crystal  space group  system  theory  result
nickel germanide (Ni$_{7}$Ge)  Fm$\bar{3}$m  Si substituting for Ge, substituted fraction x = 1/4  r2SCAN  density of electronic states g(E) within roughly 0.4 eV on either side of the Fermi level 0.936 states/eV per atom; near-E$_{F}$ spin polarization -59.75 %; largest local spin magnetic moment μ$_{spin}$ 0.780 μ_B
calcium cobalt silicide (CaCoSi)  P4/nmm  Au substituting for Co, substituted fraction x = 1/8  r2SCAN+rVV10  density of electronic states g(E) within roughly 0.4 eV on either side of the Fermi level 0.565 states/eV per atom
Sn3Ge7Si6  Cm  Ga substituting for Ge (site 2 of 7), 1 in 14  r2SCAN+SOC  density of electronic states g(E) within roughly 0.4 eV on either side of the Fermi level 0.095 states/eV per atom
titanium telluride (TiTe$_{2}$)  P6$_{3}$mc  -  HSE06+D3(BJ)  density of electronic states g(E) within roughly 0.4 eV on either side of the Fermi level 0.290 states/eV per atom
sodium titanium selenide (NaTi$_{5}$Se$_{8}$)  C2/m  neutral Se self-interstitial, supercell size: 28 atoms  r2SCAN  density of electronic states g(E) within roughly 0.4 eV on either side of the Fermi level 0.627 states/eV per atom
uranium osmium silicide (UOs$_{2}$Si$_{2}$)  Fmmm  As substituting for Si, substituted fraction x = 1/16  OFR2  density of electronic states g(E) within roughly 0.4 eV on either side of the Fermi level 0.710 states/eV per atom; total magnetization of the cell 0.006 μ_B; largest local spin magnetic moment μ$_{spin}$ 1.910 μ_B
intermetallic Co$_{4}$Pd$_{3}$Ni$_{3}$  P3m1  In substituting for Pd (site 1 of 3), doped with 16.7% indium  PBEsol  density of electronic states g(E) within roughly 0.4 eV on either side of the Fermi level 1.132 states/eV per atom; near-E$_{F}$ spin polarization -61.42 %; total magnetization of the cell 19.13 μ_B; largest local spin magnetic moment μ$_{spin}$ 1.916 μ_B
WAl5  P6322  Au substituting for Al (site 1 of 3), 1 in 30  r2SCAN  density of electronic states g(E) within roughly 0.4 eV on either side of the Fermi level 0.265 states/eV per atom